1. CuAu-ordered Ga0.5Al0.5As, Ba on the Ga site, atomically ordered alloy: DD-RSH-CAM (remark: a charge may not be stable; this method missed its lab check) transition level ε(+/0) measured from the VBM 0.29 eV, transition level ε(+/0) measured down from the CBM 1.74 eV, transition level ε(0/−) measured from the VBM 0.77 eV, transition level ε(0/−) measured down from the CBM 1.26 eV
2. an adatom of H on free-standing monolayer MoS2 (2H) under 2% biaxial tension: r2SCAN+rVV10 (remark: such values missed their lab check) transition level ε(+/0) measured from the VBM 0.84 eV, transition level ε(+/0) measured down from the CBM 0.46 eV, Fermi-level position of the +1/0 charge-state transition, with the vacuum level as zero -5.18 eV
3. (OH)_Se defect in isolated 1L 1T-ZrSe2: HSE06 (remark: depends on the cell's size; one charge is never the lowest in HSE06 (negative U); such values missed their lab check) transition level ε(0/−) measured from the VBM 0.81 eV, transition level ε(0/−) measured down from the CBM 0.40 eV, Fermi-level position of the 0/-1 charge-state transition, with the vacuum level as zero -5.37 eV
4. gallium nitride (GaN), Re on the Ga site: G0W0@r2SCAN + r2SCAN relaxation energies (remark: spin-orbit coupling matters here, and is left out; less sure for a partly filled d or f shell; a charge may not be stable; an unsure finite-size correction; the host's gap may be too narrow; not converged with the cell's size; not checked against measurements) transition level ε(4+/3+) measured from the VBM 0.22 eV